DFT results

- the reaction NH2* → NH* + H* on N-terminated ε-TaN(10-11): rev-vdW-DF2 (remark: not checked against measurements) ΔE_rxn (species adsorbed separately) -0.64 eV
- YZnSn (space group P6_3/mmc, hexagonal): r²SCAN a 4.455 Å, lattice constant c 16.159 Å
- Si–Si bond-breaking reaction between HF2⁻ and Si(GeH3)(SiH3)(OH)-SiH3, a cluster model for SiGe, in water, 3 further explicit waters, etchant at 1 mol/L, associative path: r²SCAN-D4/SMD//B3LYP-D4 (remark: this method missed its lab check; the change with temperature is unreliable; rough, as its top isn't a saddle) log10 of the Eyring rate constant per bond (s⁻¹) at 80 °C and 1 M etchant 0.8
- reaction 2 Co(EtCp)2(g) + 9/2 [Al(N(CH3)2)3]2(g) + 49/2 H2(g) → Co2Al9(s) + 27 CH3NCH2(g) + 28 CH4(g): rev-vdW-DF2 (remark: this method missed its lab check, putting depositions too far uphill) reaction energy (electronic) 14.90 eV, free energy of reaction, ΔGr, at 200 °C and a partial pressure of 1 bar for each gas -6.16 eV, free energy of reaction, ΔGr, at 300 °C and a partial pressure of 1 bar for each gas -10.64 eV, free energy of reaction, ΔGr, at 400 °C and a partial pressure of 1 bar for each gas -15.01 eV
- amorphous In-Ga mixed oxide with a molar In-to-Ga ratio of 1:1, O atom (bonded to 2 In and 1 Ga; 3.05 Å from the defect) at interstitial H (charge +1; as a hydroxyl; nearest metals Ga at 2.4 Å, Ga at 2.5 Å, In at 2.5 Å, In at 2.6 Å and Ga at 3.1 Å): LAK on r²SCAN geometries (remark: such values missed their lab check; a learned potential made the glass) oxygen-17 quadrupolar coupling C_Q 5.28 MHz
- B3-type GaN with Er at 33.3% cation-site occupancy, stress-free, one quasi-random Ga32Er16N48 cell: LDA (remark: not checked against measurements) lattice constant a 4.677 Å
- bare, unpassivated (110) RuAl, surface Ru atom (bonded to 6 Al and 4 Ru, and to S of the adsorbate; 0.1 Å above the adsorbate-free surface's top heavy atom; one of 2 alike) beside intact adsorbed BuSH, coverage 1.00 per nm²: r²SCAN on r²SCAN+rVV10 geometries (remark: at best metastable, as a reacted form is lower) ground-state Bader charge of Ru -1.54 e, net Bader charge of the core-ionized ruthenium atom, core-hole charge included -1.41 e
- Ta2N (space group P-3m1, trigonal), randomly distributed substitutional S on N sites, 12.1 per 100 lattice sites, or 36% of the N sites: r²SCAN on PBEsol geometries DOS at EF 0.48 states/(eV atom)
- MoHCp adsorbed on Si-terminated tetragonal MoSi2(112): rev-vdW-DF2 net adsorbate charge (Bader partitioning of the electron density) 0.07 e, adsorbate-induced work function change, one adsorbate per 1.24 nm² -0.71 eV, highest unscaled harmonic adsorbate frequency ω_max 3148 1/cm
- Si-doped Σ3 (112)[1-10] symmetric tilt grain boundary of fcc Cu, one solute atom per 0.63 nm²: RPBE (remark: the same calculation in r2SCAN missed its lab check) lowest segregation energy, referenced to a substitutional site in bulk Cu (negative values favour segregation) -0.16 eV
- diamond (C), substitutional Al dopant (AlC), charge +1, 2 unpaired electrons, no free-carrier scattering, 1e20 defects/cm³: r²SCAN + T-matrix and Boltzmann transport (remark: this method missed its lab check on dopants that give free carriers; leaves out scattering by the defect's spin or reorientation; rough, as its spin state depends on the k-points; sensitive to a small gap between the defect's levels) mean phonon-defect scattering rate τ⁻¹ at a frequency of 4 THz 0.60 ns⁻¹, mean phonon-defect scattering rate τ⁻¹ at a frequency of 6 THz 3.7 ns⁻¹, mean phonon-defect scattering rate τ⁻¹ at a frequency of 8 THz 20 ns⁻¹, mean phonon-defect scattering rate τ⁻¹ at a frequency of 12 THz 280 ns⁻¹, mean phonon-defect scattering rate τ⁻¹ at a frequency of 16 THz 160 ns⁻¹, mean phonon-defect scattering rate τ⁻¹ at a frequency of 24 THz 120 ns⁻¹
- beta-RuP4 (space group P-1, triclinic): rev-vdW-DF2 nearest-neighbor P-P distance 2.173 Å, minimum P-Ru distance 2.329 Å
- Re at the Σ17 (530)[001] symmetric tilt grain boundary in bcc Mo, substituting for Mo 3.6 Å from the boundary plane, one solute atom per 0.87 nm²: r²SCAN (remark: this method missed its lab check) E_seg vs. substitutional solute in bulk Mo (E_seg < 0: segregation favored) -0.08 eV
- gaseous SiF3(OCH2CF3)⁻, doublet, anion of: trifluoro(2,2,2-trifluoroethoxy)silane: ωB97X-D3(BJ) (remark: the ion is at best metastable) E_ZPE 1.517 eV
- wurtzite ZnO containing 66.7 at.% magnesium relative to total cations, (0001) film at +2% biaxial strain, one quasi-random Mg32Zn16O48 cell, single domain: PBEsol (remark: the same calculation in r2SCAN+rVV10 missed its lab check) d33,f (clamped film, out-of-plane) 23.32 pm/V
- gaseous SnHCl3, name: trichlorohydridotin: ωB97M-V//ωB97X-D3(BJ) Cl 3p AO contribution to the ionized MO (vertical ionization) 100 %, RMS radius of the vertically ionized orbital 2.3 Å